Simulation summary

[WC] Ge3Si3N8 (C2), B substituting for Ge (site 1 of 2), 1 in 6: cell spin magnetic moment = 1 Bohr magnetons, largest on-site spin moment = 0.043 Bohr magnetons
[PBE+D3(BJ)] α-quartz silica, nitrogen substituting for oxygen, with 16.7% nitrogen: cell spin magnetic moment = 1 Bohr magnetons, largest on-site spin moment = 0.545 Bohr magnetons
[GGA-PBEsol] tetragonal zirconium dioxide, yttrium substituting for zirconium, site fraction 1/8: cell spin magnetic moment = 0.906 Bohr magnetons, largest on-site spin moment = 0.058 Bohr magnetons
[GGA-PBE] Mg2CdZnO4 (R3m), Cu substituting for Cd, 1 in 4: cell spin magnetic moment = 0.997 Bohr magnetons, largest on-site spin moment = 0.542 Bohr magnetons
[LDA] AlScN2 (R3m), neutral aluminum monovacancy, 28-atom host supercell: cell spin magnetic moment = 3 Bohr magnetons, largest on-site spin moment = 0.715 Bohr magnetons
[AM05] Hf3ZrO8 (Pmm2), N substituting for O (site 2 of 6), 3.12% N: cell spin magnetic moment = 1 Bohr magnetons, largest on-site spin moment = 0.463 Bohr magnetons
[GGA-PBE] rutile SnO2 (P42/mnm), neutral Sn vacancy, 24-atom cell: cell spin magnetic moment = 4 Bohr magnetons, largest on-site spin moment = 0.559 Bohr magnetons
[GGA-PBE] Zr3HfO8 (P-4m2), tantalum substituting for hafnium, site fraction 1/4 (remark: doubtful: the moment doesn't fit the electron count, so bands are partly filled on this k-mesh): cell spin magnetic moment = 0.881 Bohr magnetons, largest on-site spin moment = 0.295 Bohr magnetons
[vdW-DF-C09] GaIn3Se3S (P3m1), cadmium substituting for gallium, site fraction 1/4 (remark: doubtful): cell spin magnetic moment = 0.000 Bohr magnetons, largest on-site spin moment = 0.000 Bohr magnetons
[PBEsol+D3(BJ)] Mg2Zn3O5 (Imm2), neutral Zn vacancy (site 1 of 2), 30-atom cell: cell spin magnetic moment = 2 Bohr magnetons, largest on-site spin moment = 0.337 Bohr magnetons
[mBJ] B1 magnesium oxide, copper substituting for magnesium, site fraction 1/27: cell spin magnetic moment = 1 Bohr magnetons, largest on-site spin moment = 0.748 Bohr magnetons
[optB88-vdW] InAlGaN3 (P3m1), neutral gallium monovacancy, 24-atom host supercell (remark: doubtful: the moment doesn't fit the electron count, so bands are partly filled on this k-mesh): cell spin magnetic moment = 2.693 Bohr magnetons, largest on-site spin moment = 0.440 Bohr magnetons
[GGA-PBEsol] GaIn3N4 (P3m1), neutral indium monovacancy (site 1 of 6), 48-atom host supercell: cell spin magnetic moment = 2.998 Bohr magnetons, largest on-site spin moment = 0.482 Bohr magnetons
[LDA+U] chromium trioxide (CrO3) (Ama2), phosphorus substituting for oxygen (site 3 of 3), biaxial ε_∥ = -1.2% on (001), 16.7% P: cell spin magnetic moment = 5 Bohr magnetons, largest on-site spin moment = 2.795 Bohr magnetons
[PBE+D3(BJ)] GaAl3O6 (Cm), germanium substituting for gallium, site fraction 1/4: cell spin magnetic moment = 0.926 Bohr magnetons, largest on-site spin moment = 0.318 Bohr magnetons
[HSEsol] silicon nitride (Si3N4) (I41/amd), aluminum substituting for silicon (6-fold site), site fraction 1/12 (remark: doubtful): cell spin magnetic moment = 0.996 Bohr magnetons